Computed values

Within PBEsol on HSE06 geometries, interstitial H next to interstitial H in monoclinic ZrO2 [P21/c] (charge -1, spin 1/2, about C1 symmetry, nucleus: Zr with 7 O at 2.11 to 2.29 Å and 1 H at 2.40 Å, with the most spin) (remark: this charge is never the stable one) is found to have a local spin population from Voronoi analysis of 0.287 electrons. A complex of interstitial F and interstitial F ($\mathrm{F_{i}}$–$\mathrm{F_{i}}$) in α-quartz SiO$_{2}$ (charge -1, spin 1/2, about C1 symmetry, nucleus: F with 1 Si at 1.70 Å, part of the defect, 2.46 Å from the atom with the most spin) was studied in r²SCAN on HSE06 geometries (remark: this charge is never the stable one; HSE06, which gave the structure, may spread the hole too far), where its local spin population from Voronoi analysis equals 0.002 electrons. Antisite N on the O sublattice (NO) in sinoite (Si$_{2}$N$_{2}$O) (charge 0, spin 1/2, about Cs symmetry, nucleus: Si with 1 O at 1.62 Å and 3 N at 1.72 to 1.73 Å, 3.14 Å from the atom with the most spin, mean of 2 alike) was studied in DD-PBE0 on HSE06 geometries, where its local spin population from Voronoi analysis equals 0.000 electrons. A complex of N incorporated on the C sublattice and a vacant Si site (NC–VSi) in 4H-SiC [P6$_{3}$mc] (4H polytype, charge 0, spin 3/2, on the hexagonal site of C and the quasi-cubic site of Si, about Cs symmetry, nucleus: Si with 4 C at 1.84 to 1.89 Å, 1.84 Å from the atom with the most spin, mean of 3 alike) was studied in PBEsol on HSE06 geometries (remark: a state with opposed spins is lower; not HSE06's ground state), where its local spin population from Voronoi analysis equals 0.014 electrons. N incorporated on the O sublattice (NO) in A-La$_{2}$O$_{3}$ (charge 0, spin 1/2, on the O site with 6 La at a mean 2.73 Å, about D3d symmetry, nucleus: La with 6 O at 2.35 to 2.73 Å and 1 N at 2.76 Å, 2.76 Å from the atom with the most spin, mean of 6 alike) was studied in PBEsol on HSE06 geometries, where its local spin population from Voronoi analysis equals 0.007 electrons. Within HSE06, Mg on Hf's site next to interstitial H in monoclinic HfO2 [P21/c] (charge 0, spin 1/2, about C1 symmetry, nucleus: Hf with 7 O at 2.06 to 2.17 Å, 2.06 Å from the atom with the most spin) (remark: this charge is never the stable one) is found to have a local spin population from Voronoi analysis of -0.017 electrons, a local s-channel spin population (PAW-sphere projection) of -0.001 electrons, a p-orbital spin population in the atom's PAW sphere of -0.001 electrons and a d-orbital spin population in the atom's PAW sphere of -0.017 electrons. Within PBEsol on HSE06 geometries, Te on a lattice site (TeSi) in Si (charge +1, spin 1/2, about Td symmetry, nucleus: Si with 4 Si at 2.36 Å, 4.26 Å from the atom with the most spin, mean of 12 alike) (remark: probably depends on the cell's size; sensitive to the k-mesh) is found to have a local spin population from Voronoi analysis of 0.002 electrons. Within r²SCAN on HSE06 geometries, interstitial F ($\mathrm{F_{i}}$) in GaN (charge 0, spin 1/2, about Cs symmetry, nucleus: F with 1 Ga at 1.87 Å and 1 N at 2.14 Å, part of the defect, 2.14 Å from the atom with the most spin) (remark: this charge is never the stable one) is found to have a local spin population from Voronoi analysis of 0.077 electrons. W on In's site next to a vacancy of In in InGaZnO4 [P2/m] (Ga and Zn ordered in rows, charge +2, spin 1, on the In site with 6 O at a mean 2.19 Å and the In site with 6 O at a mean 2.19 Å, about C2 symmetry, nucleus: O with 2 Ga at 1.87 to 2.20 Å and 2 Zn at 1.97 Å, 2.94 Å from the atom with the most spin, mean of 2 alike) was studied in r²SCAN on HSE06 geometries, where its local spin population from Voronoi analysis equals 0.054 electrons. C incorporated on the O sublattice (CO) in ordered Hf$_{0.5}$Zr$_{0.5}$O$_{2}$ [Pc] (polar orthorhombic phase, Hf and Zr in alternate (001) planes, charge +3, spin 1/2, on the O site with 2 Hf and 2 Zr at a mean 2.19 Å, about C1 symmetry, nucleus: O with 2 Zr at 2.12 to 2.30 Å and 2 Hf at 2.12 to 2.33 Å, 2.76 Å from the atom with the most spin) was studied in r²SCAN on HSE06 geometries, where its local spin population from Voronoi analysis equals 0.033 electrons. Within r²SCAN on HSE06 geometries, Mn incorporated on the Si sublattice (MnSi) in β-Si$_{3}$N$_{4}$ (charge 0, spin 3/2, about Cs symmetry, nucleus: Si with 4 N at 1.72 to 1.73 Å, 3.03 Å from the atom with the most spin) is found to have a local spin population from Voronoi analysis of 0.009 electrons. Within r²SCAN on HSE06 geometries, interstitial C next to interstitial H in C [Fd-3m] (charge 0, spin 1/2, about Cs symmetry, nucleus: C with 3 C at 1.32 to 1.42 Å, part of the defect and with the most spin) is found to have a local spin population from Voronoi analysis of 0.671 electrons. Interstitial C in zinc-blende GaAs [F-43m] (charge 0, spin 1, about Cs symmetry, nucleus: Ga with 1 C at 1.97 Å and 3 As at 2.43 to 2.54 Å, 1.97 Å from the atom with the most spin, the lower in isotropic coupling's size of 2 such) was studied in DD-PBE0 on HSE06 geometries, where its local spin population from Voronoi analysis equals 0.025 electrons. Within PBEsol on HSE06 geometries, a vacant Y site (VY) in C-type Y$_{2}$O$_{3}$ (charge +2, spin 3/2, on the Y site with 6 O at a mean 2.28 Å, about C2 symmetry, nucleus: Y with 6 O at 2.22 to 2.32 Å, 2.29 Å from the atom with the most spin, mean of 2 alike) (remark: the state is in doubt; the ground state is unsure) is found to have a local spin population from Voronoi analysis of -0.010 electrons. Cu on Si's site in zinc-blende SiGe [F-43m] (an ordered alloy, charge 0, spin 1/2, about Cs symmetry, nucleus: Ge with 1 Cu at 2.33 Å and 3 Si at 2.38 to 2.41 Å, 3.85 Å from the atom with the most spin) was studied in DD-PBE0 on HSE06 geometries (remark: not the lowest state that a search found; not HSE06's ground state; probably depends on the cell's size; a mean over unlike nuclei or directions; sensitive to the k-mesh), where its local spin population from Voronoi analysis equals 0.066 electrons. Within r²SCAN on HSE06 geometries, interstitial N ($\mathrm{N_{i}}$) in c-BN (charge +1, spin 1, about D2d symmetry, nucleus: N with 4 B at 1.52 to 1.58 Å, 2.25 Å from the atom with the most spin, mean of 8 alike) is found to have a local spin population from Voronoi analysis of 0.040 electrons. Mg incorporated on the Sn sublattice (MgSn) in rutile SnO$_{2}$ (charge -1, spin 1/2, about Cs symmetry, nucleus: Sn with 6 O at 2.06 to 2.07 Å, 4.82 Å from the atom with the most spin, mean of 2 alike) was studied in DD-PBE0 on HSE06 geometries, where its local spin population from Voronoi analysis equals 0.000 electrons. Within HSE06, an indium–phosphorus divacancy (VIn–VP) in InP (charge +1, spin 1/2, about Cs symmetry, nucleus: P with 4 In at 2.56 Å, 4.09 Å from the atom with the most spin, mean of 2 alike) is found to have a local spin population from Voronoi analysis of 0.043 electrons, a local s-channel spin population (PAW-sphere projection) of 0.002 electrons and a p-orbital spin population in the atom's PAW sphere of 0.025 electrons. Cu incorporated on the Ti sublattice (CuTi) in anatase TiO$_{2}$ (charge 0, spin 3/2, about C2v symmetry, nucleus: Ti with 6 O at 1.81 to 2.10 Å, 3.15 Å from the atom with the most spin, mean of 2 alike) was studied in DD-PBE0 on HSE06 geometries (remark: a lower, rearranged state exists), where its local spin population from Voronoi analysis equals -0.022 electrons.